Simulation summary

[r²SCAN+rVV10] amorphous Si0.91Ba0.09O1.91 (remark: a learned potential made the glass): harmonic heat capacity at 100 K = 0.244 J g⁻¹ K⁻¹, harmonic heat capacity at 150 K = 0.371 J g⁻¹ K⁻¹, harmonic heat capacity at 200 K = 0.478 J g⁻¹ K⁻¹, harmonic heat capacity at 250 K = 0.568 J g⁻¹ K⁻¹, harmonic heat capacity at 300 K = 0.644 J g⁻¹ K⁻¹, harmonic heat capacity at 400 K = 0.760 J g⁻¹ K⁻¹
[r²SCAN+rVV10] amorphous Si–B–C (35 at.% Si, 30 at.% B and 35 at.% C, 2.308 g/cc) (remark: a learned potential made the glass): harmonic heat capacity at 500 K = 1.15 J g⁻¹ K⁻¹, harmonic heat capacity at 600 K = 1.22 J g⁻¹ K⁻¹
[r²SCAN+rVV10] amorphous Ta0.35Ti0.07Te0.58O2.175 (remark: a learned potential made the glass): harmonic heat capacity at 500 K = 0.402 J g⁻¹ K⁻¹, harmonic heat capacity at 600 K = 0.416 J g⁻¹ K⁻¹
[r²SCAN+rVV10] amorphous Ge0.14As0.2Se0.66 (remark: a learned potential made the glass): harmonic heat capacity at 500 K = 0.316 J g⁻¹ K⁻¹, harmonic heat capacity at 600 K = 0.318 J g⁻¹ K⁻¹
[r²SCAN+rVV10] amorphous silicon-nitrogen (80 at.% Si and 20 at.% N, 2.373 g/cc) (remark: a learned potential made the glass): harmonic heat capacity at 100 K = 0.265 J g⁻¹ K⁻¹, harmonic heat capacity at 150 K = 0.433 J g⁻¹ K⁻¹, harmonic heat capacity at 200 K = 0.563 J g⁻¹ K⁻¹, harmonic heat capacity at 250 K = 0.658 J g⁻¹ K⁻¹, harmonic heat capacity at 300 K = 0.727 J g⁻¹ K⁻¹, harmonic heat capacity at 400 K = 0.817 J g⁻¹ K⁻¹
[r²SCAN+rVV10] amorphous SiBOxNy (Si:B = 89:11, O:N = 38:62) (remark: a learned potential made the glass): harmonic heat capacity at 100 K = 0.184 J g⁻¹ K⁻¹, harmonic heat capacity at 150 K = 0.337 J g⁻¹ K⁻¹, harmonic heat capacity at 200 K = 0.478 J g⁻¹ K⁻¹, harmonic heat capacity at 250 K = 0.603 J g⁻¹ K⁻¹, harmonic heat capacity at 300 K = 0.709 J g⁻¹ K⁻¹, harmonic heat capacity at 400 K = 0.872 J g⁻¹ K⁻¹
[r²SCAN+rVV10] amorphous In0.05As0.32Se0.63 (remark: a learned potential made the glass): harmonic heat capacity at 100 K = 0.223 J g⁻¹ K⁻¹, harmonic heat capacity at 150 K = 0.264 J g⁻¹ K⁻¹, harmonic heat capacity at 200 K = 0.283 J g⁻¹ K⁻¹, harmonic heat capacity at 250 K = 0.293 J g⁻¹ K⁻¹, harmonic heat capacity at 300 K = 0.299 J g⁻¹ K⁻¹, harmonic heat capacity at 400 K = 0.305 J g⁻¹ K⁻¹
[r²SCAN+rVV10] amorphous As25Se60Te15 (remark: a learned potential made the glass): harmonic heat capacity at 500 K = 0.288 J g⁻¹ K⁻¹, harmonic heat capacity at 600 K = 0.289 J g⁻¹ K⁻¹
[r²SCAN+rVV10] amorphous Ta0.5Bi0.26Nb0.24O2.24 (remark: a learned potential made the glass): harmonic heat capacity at 500 K = 0.354 J g⁻¹ K⁻¹, harmonic heat capacity at 600 K = 0.366 J g⁻¹ K⁻¹
[r²SCAN+rVV10] amorphous SiAlHfOxNy (Si:Al:Hf = 36:35:29, O:N = 80:20) (remark: a learned potential made the glass): harmonic heat capacity at 100 K = 0.155 J g⁻¹ K⁻¹, harmonic heat capacity at 150 K = 0.248 J g⁻¹ K⁻¹, harmonic heat capacity at 200 K = 0.327 J g⁻¹ K⁻¹, harmonic heat capacity at 250 K = 0.393 J g⁻¹ K⁻¹, harmonic heat capacity at 300 K = 0.445 J g⁻¹ K⁻¹, harmonic heat capacity at 400 K = 0.519 J g⁻¹ K⁻¹
[r²SCAN+rVV10] amorphous Si0.79Al0.11Zn0.1O1.845 (remark: a learned potential made the glass; the cells have voids): harmonic heat capacity at 100 K = 0.262 J g⁻¹ K⁻¹, harmonic heat capacity at 150 K = 0.404 J g⁻¹ K⁻¹, harmonic heat capacity at 200 K = 0.523 J g⁻¹ K⁻¹, harmonic heat capacity at 250 K = 0.623 J g⁻¹ K⁻¹, harmonic heat capacity at 300 K = 0.707 J g⁻¹ K⁻¹, harmonic heat capacity at 400 K = 0.834 J g⁻¹ K⁻¹
[r²SCAN+rVV10] amorphous Ti0.58Hf0.37Ge0.05O2 (remark: a learned potential made the glass): harmonic heat capacity at 500 K = 0.509 J g⁻¹ K⁻¹, harmonic heat capacity at 600 K = 0.528 J g⁻¹ K⁻¹
[r²SCAN+rVV10] amorphous Sn0.08Ge0.28Te0.64 (remark: a learned potential made the glass): harmonic heat capacity at 500 K = 0.221 J g⁻¹ K⁻¹, harmonic heat capacity at 600 K = 0.222 J g⁻¹ K⁻¹
[r²SCAN+rVV10] amorphous Ta51Ba25Si17Zr7 oxide (remark: a learned potential made the glass): harmonic heat capacity at 100 K = 0.151 J g⁻¹ K⁻¹, harmonic heat capacity at 150 K = 0.213 J g⁻¹ K⁻¹, harmonic heat capacity at 200 K = 0.261 J g⁻¹ K⁻¹, harmonic heat capacity at 250 K = 0.297 J g⁻¹ K⁻¹, harmonic heat capacity at 300 K = 0.325 J g⁻¹ K⁻¹, harmonic heat capacity at 400 K = 0.363 J g⁻¹ K⁻¹
[r²SCAN+rVV10] amorphous La–Si–O (18.2 at.% La, 18.2 at.% Si and 63.6 at.% O) (remark: a learned potential made the glass): harmonic heat capacity at 500 K = 0.525 J g⁻¹ K⁻¹, harmonic heat capacity at 600 K = 0.548 J g⁻¹ K⁻¹
[r²SCAN+rVV10] amorphous Hf0.59La0.24Al0.17O1.795 (remark: a learned potential made the glass): harmonic heat capacity at 500 K = 0.363 J g⁻¹ K⁻¹, harmonic heat capacity at 600 K = 0.375 J g⁻¹ K⁻¹
[r²SCAN+rVV10] amorphous Al0.69Y0.31O1.5 (remark: a learned potential made the glass): harmonic heat capacity at 500 K = 0.762 J g⁻¹ K⁻¹, harmonic heat capacity at 600 K = 0.796 J g⁻¹ K⁻¹
[r²SCAN+rVV10] amorphous AlCaOxNy (Al:Ca = 80:20, O:N = 95:5) (remark: a learned potential made the glass): harmonic heat capacity at 500 K = 0.971 J g⁻¹ K⁻¹, harmonic heat capacity at 600 K = 1.02 J g⁻¹ K⁻¹
[r²SCAN+rVV10] amorphous Si0.71P0.29O2.145 (remark: a learned potential made the glass): harmonic heat capacity at 500 K = 0.963 J g⁻¹ K⁻¹, harmonic heat capacity at 600 K = 1.03 J g⁻¹ K⁻¹
[r²SCAN+rVV10] amorphous Ge0.35Sb0.24Te0.29S0.12 (remark: a learned potential made the glass): harmonic heat capacity at 100 K = 0.193 J g⁻¹ K⁻¹, harmonic heat capacity at 150 K = 0.224 J g⁻¹ K⁻¹, harmonic heat capacity at 200 K = 0.238 J g⁻¹ K⁻¹, harmonic heat capacity at 250 K = 0.246 J g⁻¹ K⁻¹, harmonic heat capacity at 300 K = 0.250 J g⁻¹ K⁻¹, harmonic heat capacity at 400 K = 0.255 J g⁻¹ K⁻¹
[r²SCAN+rVV10] amorphous Sn0.52Ga0.31W0.17O2.015 (remark: a learned potential made the glass): harmonic heat capacity at 100 K = 0.158 J g⁻¹ K⁻¹, harmonic heat capacity at 150 K = 0.236 J g⁻¹ K⁻¹, harmonic heat capacity at 200 K = 0.297 J g⁻¹ K⁻¹, harmonic heat capacity at 250 K = 0.343 J g⁻¹ K⁻¹, harmonic heat capacity at 300 K = 0.378 J g⁻¹ K⁻¹, harmonic heat capacity at 400 K = 0.424 J g⁻¹ K⁻¹
[r2SCAN meta-GGA] Fe–B glass (75 at.% Fe and 25 at.% B) (remark: a learned potential made the glass): harmonic heat capacity at 100 K = 0.227 J g⁻¹ K⁻¹, harmonic heat capacity at 150 K = 0.331 J g⁻¹ K⁻¹, harmonic heat capacity at 200 K = 0.397 J g⁻¹ K⁻¹, harmonic heat capacity at 250 K = 0.440 J g⁻¹ K⁻¹, harmonic heat capacity at 300 K = 0.469 J g⁻¹ K⁻¹, harmonic heat capacity at 400 K = 0.503 J g⁻¹ K⁻¹
[r²SCAN+rVV10] amorphous Hf0.87Ta0.13O2.065 (remark: a learned potential made the glass): harmonic heat capacity at 500 K = 0.321 J g⁻¹ K⁻¹, harmonic heat capacity at 600 K = 0.332 J g⁻¹ K⁻¹
[r2SCAN meta-GGA] Ni–Ta glass (50 at.% Ni and 50 at.% Ta) (remark: a learned potential made the glass; some cells are partly ordered): harmonic heat capacity at 100 K = 0.138 J g⁻¹ K⁻¹, harmonic heat capacity at 150 K = 0.170 J g⁻¹ K⁻¹, harmonic heat capacity at 200 K = 0.185 J g⁻¹ K⁻¹, harmonic heat capacity at 250 K = 0.192 J g⁻¹ K⁻¹, harmonic heat capacity at 300 K = 0.197 J g⁻¹ K⁻¹, harmonic heat capacity at 400 K = 0.202 J g⁻¹ K⁻¹
[r²SCAN+rVV10] amorphous Ge–Sb–Te–Se (22.2 at.% Ge, 22.2 at.% Sb, 11.1 at.% Te and 44.4 at.% Se) (remark: a learned potential made the glass): harmonic heat capacity at 100 K = 0.201 J g⁻¹ K⁻¹, harmonic heat capacity at 150 K = 0.232 J g⁻¹ K⁻¹, harmonic heat capacity at 200 K = 0.247 J g⁻¹ K⁻¹, harmonic heat capacity at 250 K = 0.255 J g⁻¹ K⁻¹, harmonic heat capacity at 300 K = 0.259 J g⁻¹ K⁻¹, harmonic heat capacity at 400 K = 0.264 J g⁻¹ K⁻¹
[r²SCAN+rVV10] amorphous Ti0.3Nb0.26Ta0.24Bi0.2O2.15 (remark: a learned potential made the glass): harmonic heat capacity at 500 K = 0.441 J g⁻¹ K⁻¹, harmonic heat capacity at 600 K = 0.456 J g⁻¹ K⁻¹
[r²SCAN+rVV10] amorphous Si60H40 at 2.170 g/cm³ (remark: a learned potential made the glass): harmonic heat capacity at 100 K = 0.324 J g⁻¹ K⁻¹, harmonic heat capacity at 150 K = 0.504 J g⁻¹ K⁻¹, harmonic heat capacity at 200 K = 0.660 J g⁻¹ K⁻¹, harmonic heat capacity at 250 K = 0.786 J g⁻¹ K⁻¹, harmonic heat capacity at 300 K = 0.882 J g⁻¹ K⁻¹, harmonic heat capacity at 400 K = 1.01 J g⁻¹ K⁻¹
[r²SCAN+rVV10] amorphous Sn0.8Hf0.2O2 (remark: a learned potential made the glass): harmonic heat capacity at 500 K = 0.409 J g⁻¹ K⁻¹, harmonic heat capacity at 600 K = 0.423 J g⁻¹ K⁻¹
[r²SCAN+rVV10] a-Al20.1Hf9.7Si4.5La3O62.8 (remark: a learned potential made the glass): harmonic heat capacity at 100 K = 0.162 J g⁻¹ K⁻¹, harmonic heat capacity at 150 K = 0.255 J g⁻¹ K⁻¹, harmonic heat capacity at 200 K = 0.334 J g⁻¹ K⁻¹, harmonic heat capacity at 250 K = 0.397 J g⁻¹ K⁻¹, harmonic heat capacity at 300 K = 0.446 J g⁻¹ K⁻¹, harmonic heat capacity at 400 K = 0.514 J g⁻¹ K⁻¹
[r²SCAN+rVV10] amorphous Al0.47Hf0.39Si0.14O1.765 (remark: a learned potential made the glass): harmonic heat capacity at 100 K = 0.145 J g⁻¹ K⁻¹, harmonic heat capacity at 150 K = 0.232 J g⁻¹ K⁻¹, harmonic heat capacity at 200 K = 0.306 J g⁻¹ K⁻¹, harmonic heat capacity at 250 K = 0.365 J g⁻¹ K⁻¹, harmonic heat capacity at 300 K = 0.411 J g⁻¹ K⁻¹, harmonic heat capacity at 400 K = 0.474 J g⁻¹ K⁻¹
[r²SCAN+rVV10] amorphous arsenic-antimony-selenium (17 at.% As, 13 at.% Sb and 70 at.% Se) (remark: a learned potential made the glass): harmonic heat capacity at 100 K = 0.218 J g⁻¹ K⁻¹, harmonic heat capacity at 150 K = 0.254 J g⁻¹ K⁻¹, harmonic heat capacity at 200 K = 0.271 J g⁻¹ K⁻¹, harmonic heat capacity at 250 K = 0.280 J g⁻¹ K⁻¹, harmonic heat capacity at 300 K = 0.285 J g⁻¹ K⁻¹, harmonic heat capacity at 400 K = 0.290 J g⁻¹ K⁻¹
[r²SCAN+rVV10] amorphous Si–C (74 at.% Si and 26 at.% C, 2.414 g/cc) (remark: a learned potential made the glass): harmonic heat capacity at 100 K = 0.240 J g⁻¹ K⁻¹, harmonic heat capacity at 150 K = 0.417 J g⁻¹ K⁻¹, harmonic heat capacity at 200 K = 0.560 J g⁻¹ K⁻¹, harmonic heat capacity at 250 K = 0.668 J g⁻¹ K⁻¹, harmonic heat capacity at 300 K = 0.748 J g⁻¹ K⁻¹, harmonic heat capacity at 400 K = 0.851 J g⁻¹ K⁻¹